First-principles data

At the HSE06 level, Sn$_{2}$Ni$_{2}$ScLa (P-3m1, #164) ([11-20], [0001] shear strain component = +0.75%) shows a calculated band gap E$_{g}$ of 0.00 eV.

According to DD-r²SCANH, AgScS$_{2}$ (P-42$_{1}$m, #113) (with the lattice vectors of ScAgSe$_{2}$) has a calculated band gap E$_{g}$ of 1.74 eV.

According to r²SCAN+rVV10, Mo$_{3}$CrZrHf (R3m, #160) (remark: doubtful: the average over energy may be far from the value at the Fermi level itself, and can even change the other way) has a DOS within ~0.2 eV of E$_{F}$ of 0.534 states/eV per atom.

According to MACE-MPA-0 (machine-learned potential), PtRh$_{2}$Mo$_{3}$ (P-6m2, #187) has a heat of formation of -0.12 eV atom⁻¹.

At the MS2 level, VNi (P4/mmm) shows a DOS within ~0.2 eV of E$_{F}$ of 0.838 states/eV per atom and a mean Fermi velocity ⟨v$_{F}$⟩ of 3.745 10⁵ m/s.

At the r²SCAN level, Co$_{2}$WB$_{4}$ (Immm, #71) shows a DOS within ~0.2 eV of E$_{F}$ of 0.226 states/eV per atom.

At the r²SCAN level, Ag2Al2STeSe2 (C2) (+1% biaxial strain in the (001) plane, other dimensions held) shows a softest optical mode frequency at q = 0 (negative if unstable) of 30.59 cm^-1, a one-third of the trace of the high-frequency dielectric tensor of 6.264 and a static refractive index n(0) averaged over directions of 2.503.

At the HSE06 level, PdIn$_{7}$Au$_{4}$ (P-43m, #215) (remark: doubtful: the cell and its end members may not have kept one structure) shows a mixing enthalpy with respect to Fm-3m AuIn$_{2}$ and Fm-3m AuPd$_{2}$ of -55.66 meV per atom.

According to r²SCAN, InGaPSb (R3m) (+1.2% uniaxial strain along [0001]) has a length of lattice vector a of 4.242 angstrom, a length of lattice vector c of 42.46 angstrom, a D$_{calc}$ of 5.079 g/cm3, an average nearest-neighbor distance of 2.583 angstrom, a shortest bond length from Ga to its first coordination sphere of 2.540 angstrom and a longest Ga bond length in the first coordination shell of 2.682 angstrom.

According to rigid-ion Morse (force field), SnTiO$_{4}$ (I-4m2, #119) (+3% biaxial strain parallel to (001)) has an elastic strain energy of 21.83 meV per atom and an average in-plane normal stress (+ tensile, − compressive) of 9.108 GPa.

According to r²SCAN, CoSc$_{4}$ (I4/m, #87) (+0.5% biaxial strain parallel to (100)) has a length of lattice vector c of 3.239 angstrom, a D$_{calc}$ of 3.784 g/cm3, an average nearest-neighbor distance of 2.694 angstrom, a shortest bond length from Co to its first coordination sphere of 2.684 angstrom, a longest Co bond length in the first coordination shell of 2.709 angstrom and an ε$_{zz}$ (z normal to the (100) plane) of -0.726 %.

At the rev-vdW-DF2 level, Al$_{2}$LuSi$_{2}$ (P-3m1, #164) shows a softest optical mode frequency at q = 0 (negative if unstable) of 93.74 cm^-1.

At the r²SCAN+SOC level, Au$_{5}$Pt (Cmmm, #65) (-1.2% biaxial strain parallel to (100)) shows an average volume per atom of 16.9 Å³ per atom.

According to PBEsol+DMFT, RuSi (R-3m) has a largest paramagnetic-state d-shell local moment at long times of 0.000 μB, a largest instantaneous d-shell magnetic moment of 1.400 μB and a quasiparticle mass renormalization of 1.053.

According to GFN1-xTB (tight binding), 4H-SiC (P6$_{3}$mc, #186) (+1.5% biaxial strain parallel to (10-10)) has an elastic strain energy of 7.036 meV per atom and an average in-plane normal stress (+ tensile, − compressive) of 6.553 GPa.

According to rVV10, Sc4Te3 (R-3m) (on the lattice of Sc4Se3) has a softest optical mode frequency at q = 0 (negative if unstable) of 79.94 cm^-1.

According to LDA (VWN), Ni5Al3 (Cmmm) (+1% biaxial strain in the (100) plane) has a DOS within ~0.2 eV of E$_{F}$ of 0.508 states/eV per atom.

At the PBEsol level, MnNi7 (Fm-3m) shows a DOS within ~0.2 eV of E$_{F}$ of 1.245 states/eV per atom, a spin polarization near the Fermi level of -55.18 % and a largest local magnetic moment (spin contribution) of 3.162 μB.

According to rVV10, MgSnO3 (P21/m) has an average volume per atom of 14.2 Å³ per atom.

According to r²SCAN+rVV10, CuSiO$_{3}$ (Pmma, #51) (uniaxial strain ε = -1.5% along [010]) (remark: not the ground state) has a largest local magnetic moment (spin contribution) of 0.694 μB.

According to MGGAC, Nb3Ta4Mo (P4/mmm) has a DOS within ~0.2 eV of E$_{F}$ of 1.217 states/eV per atom.

At the r²SCAN level, InPO$_{4}$ (I4$_{1}$/amd, #141) shows a CBM effective mass of 0.36 m_e.

At the r²SCAN level, Zn$_{2}$BeTe$_{3}$ (P3m1, #156) shows an average volume per atom of 26.6 Å³ per atom.

According to PBEsol, VGeAs (I4mm, #107) has a DOS within ~0.2 eV of E$_{F}$ of 0.567 states/eV per atom, a mean Fermi velocity ⟨v$_{F}$⟩ of 3.515 10⁵ m/s, a polycrystalline shear modulus in the Voigt-Reuss-Hill approximation of 105.5 GPa, a Hill Young's modulus E$_{H}$ of 253.1 GPa, an elastic constant C$_{11}$ of 265.5 GPa and an elastic constant C$_{12}$ of 94.38 GPa.